Compound & Space group & Case & Functional & Remark & Result \\
\hline
(101) HfTi$_{2}$Al$_{4}$ surface & No. 139 & 16.6 Å thick film & DFT-PBEsol & - & work function 4.46 eV \\
ScZrPtPd & - & (110) film, about 9 Å thick, with Ag for the outermost Pd & DFT-PBEsol & - & density of states within about 0.2 eV of the Fermi level 0.937 states/eV per atom \\
Ca6Mg5Al & C2/m & Sn substituting for Mg (site 1 of 3), 1 in 10 & PET-OMat-S (machine-learned potential) & - & substitution energy -1.40 eV \\
LaRhNiSi2 & I-4m2 & (100) surface, 6.1 Å film & DFT-r2SCAN & - & mean distance to the nearest neighbour 2.459 Å; distance between the film's outermost nuclei 4.393 Å; shortest distance between two atoms 2.244 Å \\
Hf2Nb3TiC6 & C2/m & (100) surface, 14.3 Å film & vdW-DF-C09 & - & work function 3.41 eV \\
Na$_{2}$AgPbCl$_{6}$ & No. 146 & substitutional Ca on the Na site (site 1 of 2), on 1 of 8 sublattice sites & MS-PBEl & - & density of states within about 0.4 eV of the Fermi level 0.305 states/eV per atom \\
stibnite antimony sulfide & - & substitutional Se on the S site (3-fold site), on 1 of 24 sublattice sites & r2SCAN+D4 & doubtful: it includes the strain energy of another functional's geometry & substitution energy 0.18 eV \\
germanium carbide (GeC) & No. 10 & neutral C vacancy (site 2 of 2), supercell of 32 atoms & SOGGA & doubtful: the moment doesn't fit the electron count, so bands are partly filled on this k-mesh & net spin moment of the cell 1.037 μB; largest spin moment on one atom 0.233 μB \\
ordered Zr$_{0.5}$Ti$_{0.5}$Se$_{2}$ & No. 10 & substitutional Ce on the Ti site, on 1 of 4 sublattice sites & r2SCAN+D3(BJ) & doubtful: the average over energy may be far from the value at the Fermi level itself, and can even change the other way & density of states within about 0.4 eV of the Fermi level 0.322 states/eV per atom \\
Rb$_{2}$TaCl$_{6}$ & No. 225 & - & DFT-PBEsol & - & theoretical band gap 0.00 eV \\
Au$_{7}$CuIn$_{2}$Sb$_{2}$ & No. 12 & neutral Au-on-In antisite defect, 24-atom cell, chemical potentials of the pure elements & DFT-HSE06 & doubtful: it includes the strain energy of another functional's geometry & formation energy 1.00 eV \\
Ba3Ag2Zn4 & C2/m & (110) surface, 8.6 Å film & DFT-PBEsol & - & surface energy 0.70 J/m² \\
Co$_{5}$Ni & No. 6 & - & rSCAN & - & density of states within about 0.4 eV of the Fermi level 0.793 states/eV per atom; spin polarisation near the Fermi level -68.04 %; largest spin moment on one atom 1.940 μB \\
ordered Zr$_{2}$AuZn$_{0.25}$Hg$_{0.75}$ & No. 71 & - & PET-OMAD-S (machine-learned potential) & - & bulk modulus 118 GPa \\
Fe2SnPb3 & Fmm2 & - & DFT-r2SCAN & doubtful & energy of mixing from FeSn2 and FePb2 in the I4/mcm structure 17.34 meV/atom \\
AuZn$_{5}$ & No. 189 & - & vdW-DF2 & doubtful: it includes the strain energy of another functional's geometry & formation energy 0.10 eV per atom \\